First-principles data

Compound; Space group; System; Theory; Remark; Top optical phonon [cm-1]
cesium rubidium arsenide CsRb2As; Fm-3m; -; r2SCAN; without LO-TO splitting; 87
RhCuTe4; P2/m; +1.6% uniaxial strain along [100], other dimensions held; PBEsol; without LO-TO splitting; 215
aluminum niobium oxide AlNbO4; Cmmm; on the lattice of TiNbO4; r2SCAN; without LO-TO splitting; 748
calcium gallium oxide Ca3GaO; Pm-3m; +0.8% biaxial strain in the (001) plane; r2SCAN; "doubtful: the k-mesh, or the interpolation on it, may be too coarse; without LO-TO splitting"; 321
SrCaSe4; P2/c; -; PBEsol; without LO-TO splitting; 232
potassium gold copper selenide K2AuCuSe2; C2/m; -; LDA; without LO-TO splitting; 330
TaNb3CN; Imm2; -; PBEsol; without LO-TO splitting; 668
LaIrAl3; I4mm; -; r2SCAN; without LO-TO splitting; 335